Calculated properties

* europium platinum tin silicide (EuPtSn₂Si) in #107: DFT-PBEsol spin polarisation near the Fermi level 56.51 %, shear modulus (Hill average) 31.97 GPa, Young's modulus (Hill average) 85.26 GPa, elastic constant C11 123.5 GPa, elastic constant C12 56.60 GPa, elastic constant C13 70.00 GPa
* WVCSi in Pmm2: DFT-PBEsol volume 12.3 Å³/atom
* zirconium manganese cobalt germanide (ZrMnCoGe) in #216: B3LYP+SOC calculated smallest direct gap 1.765 eV
* HgP2 in I4122: DFT-PBEsol bulk modulus 53 GPa
* Pd-Sn compound Pd₅Sn in #12, (010)-plane biaxial strain: +1.5%: DFT-PBEsol density of states within about 0.2 eV of the Fermi level 0.736 states/eV per atom, energy relative to the unstrained cell 3.520 meV/atom, mean in-plane stress, positive in tension 2.187 GPa
* strontium platinum magnesium silicide (SrPtMg₂Si) in #107: r2SCAN+rVV10 (remark: doubtful: it includes the strain energy of another functional's geometry) formation energy -0.65 eV/atom
* strontium palladium platinum oxide (SrPdPt₂O₆) in #65, (100)-plane biaxial strain: +4.5%: DFT (r2SCAN) longest distance from Pd to its first shell of neighbours 2.061 Å, strain normal to the (100) plane -3.401 %
* TaNi in P21/m: DFT-PBEsol formation energy -0.19 eV/atom